Fe2B(100) surface in I4/mcm, #140, 5.0-Å-thick slab by DFT (r2SCAN) (remark: doubtful) → work function 3.30 eV [experiment: Fe2B (I4/mcm): work function = 3.3 eV]
Ti5Co in P63/mmc, (10-10) surface, 9.4 Å film by WC (remark: doubtful: it includes the strain energy of another functional's geometry) → surface energy 2.06 J/m²
Ga2AlP2As in Pmm2, neutral Ga vacancy (site 4 of 4), 24-atom cell by DFT (r2SCAN) (remark: doubtful: the cell isn't fully relaxed) → net spin moment of the cell 1.595 μB, largest spin moment on one atom 0.241 μB
double perovskite Sc2MnNiO6 by r²SCAN+rVV10 (remark: not the ground state) → largest spin moment on one atom 2.694 μB
TaRhSi in Pnma, #62, Nb(Ta) defect, 1-in-8 replacement by MACE-MPA-0 (machine-learned potential) → substitution energy -0.13 eV
MnSb4Se7 in C2/m, #12, I(Se) defect (next to 1 Mn and 3 Sb), 1-in-21 replacement by DFT (PBEsol) (remark: not the ground state) → lattice constant a 13.21 Å, lattice constant b 4.030 Å, lattice constant c 12.05 Å, mean distance from the doped site to its 4 nearest neighbours 3.092 Å, change in volume per atom 1.951 %
Pb7SSe4Te2 in I4mm, neutral Se vacancy (site 4 of 4), 28-atom cell by DFT (r2SCAN) → net spin moment of the cell 0.000 μB, largest spin moment on one atom 0.000 μB
Cu2NiO3(100) surface in Pmmn, #59, 3.9-Å-thick slab by hybrid DFT (HSE06) (remark: not the ground state) → ionization potential 5.55 eV
Ba3Ag5(110) surface in Cmcm, #63, 8.9-Å-thick slab by hybrid DFT (HSE06) (remark: doubtful: it includes the strain energy of another functional's geometry) → surface energy 0.57 J/m²
BaTa2O6 in C2/m, #12 by DFT (PBEsol) → formation energy -3.01 eV per atom
Cs2PdI2Cl4(100) surface in I4/mmm, #139, 8.0-Å-thick slab by DFT (PBEsol) → ionization potential 6.28 eV
Ni2CuAl2 in R3m, #160, neutral V(Al) defect (next to 6 Al, 3 Cu and 3 Ni), 35-atom simulation cell, with respect to the elemental phases by BEEF-vdW (remark: doubtful: it includes the strain energy of another functional's geometry) → formation energy 1.06 eV
Ti4VIr3(100) surface in I4/mmm, #139, 6.5-Å-thick slab by DFT (r2SCAN) → net magnetic moment 0.46 μB per atom
Mg2Cd5STe6 in Cm, #8, Br(Te) defect (site 5 of 6), 1-in-12 replacement by DFT (r2SCAN) → lattice constant a 32.56 Å, lattice constant b 4.589 Å, lattice constant c 6.390 Å, mean distance from the doped site to its 4 nearest neighbours 2.975 Å, change in volume per atom 0.951 %
La2BiO2 in I4/mmm, Ga substituting for Bi, 1 in 5 by r²SCAN-L → density of states within about 0.4 eV of the Fermi level 0.302 states/eV per atom
Lu2AlNbO7 in Cm, neutral O vacancy (site 4 of 5), 33-atom cell, from the pure elements by MACE-MPA-0 (machine-learned potential) → formation energy 6.06 eV
Hf2Pt9Zn in P4/mmm, #123, Au(Pt) defect (site 2 of 4), 1-in-18 replacement by hybrid DFT (HSE06) → substitution energy 0.83 eV
Pd3Se in I-4, (110) surface, 14.3 Å film by TM → work function 4.57 eV
ScZrZn2(110) surface in Fm-3m, #225, 9.3-Å-thick slab by hybrid DFT (HSE06) → calculated band gap 0.00 eV
Cu11Al in P-62m, #189 by r²SCAN+D3(BJ) → formation energy -0.06 eV per atom
ordered Zn0.375Cd0.625S in Pm, #6 by SCAN+rVV10 (remark: doubtful: it includes the strain energy of another functional's geometry) → energy of mixing from CdS and ZnS in the R3m structure 18.06 meV/atom
Ru2Ir2CuAl3 in R-3m, (11-20) surface, 10.5 Å film by hybrid DFT (HSE06) → calculated band gap 0.00 eV
MgCdSe2 in P-4m2, Sb substituting for Se, 1 in 16 by DD-r²SCANH → calculated gap between filled and empty levels 1.365 eV, net spin moment of the cell 1 μB, largest spin moment on one atom 0.446 μB
V4GaGeC2 in P-6m2, (11-20) surface, 4.4 Å film by DFT (r2SCAN) → density of states within about 0.2 eV of the Fermi level 0.362 states/eV per atom
Mo2GaC(11-20) surface in R3m, #160, 6.0-Å-thick slab by DFT (PBEsol) → surface energy 2.60 J/m²
IrGaGe2 in Cmcm by DFT-LDA → calculated band gap 0.00 eV
SnSi5C6 in R3, #146 by DFT (PBEsol) → elastic constant C13 60.64 GPa, elastic constant C33 487.8 GPa, elastic constant C44 130.7 GPa, Poisson's ratio (Hill average) 0.189, Vickers hardness (empirical estimate) 24.21 GPa
Y2Rh3Au in R-3m, neutral Y-on-Au antisite, 24-atom cell, from the pure elements by DFT (r2SCAN) → formation energy 1.18 eV
KHBr2 in I4/mcm by hybrid DFT (HSE06) → calculated band gap 5.53 eV
Fe3Co3Ni in I4mm, #107 by BEEF-vdW → net magnetic moment 1.94 μB per atom
IrCoGe2(110) surface in P4/mmm, #123, 4.1-Å-thick slab by PBEsol+SOC → work function 4.99 eV
Ga3AlP3Sb(11-20) surface in R3m, #160, 4.0-Å-thick slab by mBEEF → ionization potential 5.88 eV